Calculated properties

compound	symmetry	case	theory	remark	result
AlBrI* → AlBr* + I* step on the Al-terminated γ-TiAl(110) slab	-	-	optB88-vdW//rev-vdW-DF2	the same calculation in rev-vdW-DF2 missed its lab check	barrier height from the adsorbed reactant to the transition state 0.22 eV
surface dissociation step Ti(NH)Br2* + * → Ti(NH)Br* + Br* on N/Ti-terminated TiN(100)	-	-	optB88-vdW//rev-vdW-DF2	this method puts whole depositions too far uphill	Δ_rE for separately adsorbed species 0.84 eV
amorphous Si3N4 with 4.3 NH2 and 4.3 NH per nm², carrying the product of Mo(C6H6)2 → Mo(C6H6)* + C6H6	-	reaction Mo(C6H6)* + H2 → Mo(H2)* + C6H6 (with the co-reactant's H-H bond parted), 1.16 nm² supercell	HSE06-D3(BJ)//r2SCAN+rVV10	not checked against measurements; its edge-sharing tetrahedra may be unusually reactive; one patch of a glass that a learned potential made; the precursor's own reaction is doubtful; the slab has a lower form	ΔE_rxn (separated reactants → separated products) 2.43 eV
the Σ43 (335)[1-10] symmetric tilt grain boundary in bcc Ta	-	-	RPBE	not checked against measurements; a lower structure may exist; may depend on the cell's size	separation work 4.27 J/m2
wurtzite GaN with Sc on 50% of the cation sites	-	(0001) film at 0% biaxial strain, one quasi-random Ga24Sc24N48 cell, uniform polarization reversal through the layered hexagonal structure	DFT-LDA	-	c-axis spontaneous polarization, half the polarization change on switching 99.4 μC cm⁻²
gas-phase dissociative ionization e⁻ + Cu(OH)(dmap) → Cu(OH)⁺ + dmap + 2 e⁻	-	dmap: 1-dimethylamino-2-propoxo	PBE0-D3(BJ)//ωB97X-D3(BJ)	not checked against measurements	thermodynamic energy threshold E_thr at 0 K 12.37 eV
4H-SiC	P6_3mc, No. 186	silicon-on-carbon antisite adjacent to interstitial oxygen, 4H polytype, charge +2, C1 symmetry, atom: the defect's Si, with 1 O, 2 C and 3 Si as neighbours	r²SCAN	-	largest eigenvalue of the on-site force-constant matrix (all other atoms held fixed) 33.2 eV/Å²; second-largest eigenvalue of the single-atom Hessian (all other atoms frozen) 26.0 eV/Å²; minimum principal value of the onsite force-constant tensor Φ_ii (all other atoms clamped) 11.5 eV/Å²
GaEt3 adsorbed on fluorinated wurtzite ZnO(10-10), with 11.9 F per nm²	-	coverage 0.75 per nm², reacted: split into GaC4H10 (on F and O) and C2H5 (on Zn), 1 Ga-C bond opened	r2SCAN+rVV10	not checked against measurements; the surface is metastable, as it has a lower form; other products may be lower	reaction energy for chemisorption from the gas, with reaction at the surface (negative = exothermic) -1.92 eV
polar orthorhombic (Pca21) ZrO2 with Al on 6.25% of the cation sites and compensating vacancies on 1.56% of the O sites	-	relaxed lattice parameters and positions (zero stress), one Zr30Al2O63 SQS, no configurational averaging	GGA-PBEsol	-	average clamped static dielectric constant 31.2; static dielectric constant for E ∥ a (long axis), clamped cell 22.3; static dielectric constant along b at fixed strain 29.8; ε_cc(0) at fixed strain, c being the polar axis 41.4
Si(111) with a single hydrogen atom chemisorbed on each first-layer silicon atom	-	etch step (*Si)GeI3 → *SiI + GeI2(g) (GeI2 leaving), 1.15 nm² surface cell	RPBE//r2SCAN+rVV10	r2SCAN+rVV10 missed its lab check on desorption	net energy change of the reaction ending in isolated products -0.26 eV
Al5W	P6_322, No. 182	tungsten-on-aluminum antisite, crystallographic position 2d, occupied by Al in the ideal crystal	r2SCAN + defect scattering theory	not checked against measurements; only the initial slope, as a whole at.% may add far less	isotropic average of the dilute-limit defect resistivity per at.% 69.5 μΩ cm per at.%; dρ_0,a/dc (c → 0) 67.9 μΩ cm per at.%; c-axis residual resistivity per atomic percent in the dilute limit 72.7 μΩ cm per at.%
La-doped wurtzite Al0.67Sc0.33N with La on 16.7% of cation sites	-	(0001) thin film under 0% biaxial strain, one quasirandom Al24Sc16La8N48 supercell, monodomain state	r²SCAN	the same calculation in r2SCAN+rVV10 missed its lab check	piezoelectric modulus d33,f of a laterally clamped film along the surface normal 10.11 pm/V
substitutional nitrogen impurity (N_O) in an amorphous oxide of In and Ga in the atomic ratio 2:1	-	O site, d(Ga–O) = 1.87, 1.92 Å and d(In–O) = 2.24 Å in the defect-free cell	HSE06 (relaxed in HSE06)	a learned potential made the glass; not checked against measurements, and a related check on crystals missed; one site in one model; may include the glass's own relaxation	transition level ε(0/+1) measured down from the CBM -0.29 eV; transition level ε(−1/0) measured down from the CBM 0.94 eV; transition level ε(−1/+1) measured from the VBM 2.23 eV; transition level ε(0/+1) measured from the VBM 2.84 eV; transition level ε(−1/0) measured from the VBM 1.61 eV
Al(CH3CH(CH2)CH3)2(EtCp) adsorbed on Al/Ir-terminated IrAl(110)	-	-	r2SCAN+rVV10//rev-vdW-DF2	the same calculation in rev-vdW-DF2 missed its lab check	energy of adsorption (negative = exothermic) -3.97 eV; formation energy w.r.t. Al(s) + CH4(g) + H2(g) 9.58 eV
gas-phase reaction AlH2(Me-amd) → AlH + HMe-amd	-	HMe-amd: N,N'-dimethylacetamidine, Me-amd: N,N'-dimethylacetamidinate	CCSD(T)//PBE0-D3(BJ)	not checked against measurements	Δ_rH(298 K) 304.5 kJ mol⁻¹
gas-phase DI channel e⁻ + CF2BrI → 2e⁻ + CFBrI⁺ + F	-	-	B2GP-PLYP-D3(BJ)//ωB97X-D3(BJ)	this method's mean absolute error is over its lab check's limit	thermodynamic energy threshold E_thr at 0 K 12.44 eV